First-principles data

Within r2SCAN+rVV10, a short-circuited Mo(110)/ZrO2(001)/Mo(110) capacitor with a polar Pca2_1 film (8 cation planes thick, bcc Mo strained to fit the film, abrupt single-domain model, polarization counted from cubic fluorite, with 1/2 O removed and 1/2 F added for each outermost cation at its top interface, polarized toward the top interface, at the interface that the polarization points toward) (remark: not checked against measurements) is found to have an areal density of O(film)–Mo(electrode) contacts of 5.0 per nm², a smallest interatomic separation between film-side O and electrode-side Mo of 2.14 Å, an average O(film)–Mo(electrode) contact distance of 2.18 Å, an areal density of F(film)–Mo(electrode) contacts of 2.5 per nm², a smallest interatomic separation between film-side F and electrode-side Mo of 2.24 Å and an average F(film)–Mo(electrode) contact distance of 2.30 Å.